Calculated properties

Calculations on a selenium-on-nitrogen substitution (SeN) (site 1 of 7) in monoclinic ZrTi5NbN7 [#8] (1 in every 21 substituted) with r2SCAN yield a substitution energy of 4.34 eV.
With r2SCAN, we obtain for a neutral missing rhodium atom (Va(Rh)) (next to 4 Pt, 4 Rh and 4 V) in orthorhombic VRh2Pt [#40] (supercell size: 32 atoms, reference: pure elements) a defect formation energy of 1.98 eV.
With HSE06, we obtain for rhombohedral LiFeHfTiO6 [#146] a calculated band gap of 3.82 eV.
Calculations on Ba2RhNi2 [R-3m] with SevenNet-0 (machine-learned potential) (remark: without LO-TO splitting) yield a top optical phonon of 236 cm-1.
With PBEsol, we obtain for tetragonal CsRu2As2 [#139] a bulk modulus of 43 GPa.
With r²SCAN+rVV10, we obtain for tetragonal TiNi4 [#87] a volume of 11.2 Å³/atom.
Calculations on monoclinic Li2CuRhO4 [#10] with HSE06 (remark: doubtful) yield a largest spin moment on one atom of 0.582 μB.
Calculations on monoclinic Be2Zn2Te3S [#8] with PET-MAD-S 1.6 (machine-learned potential) yield a transverse speed of sound in a polycrystal of 2.506 km/s and an elastic Debye temperature of 290.2 K.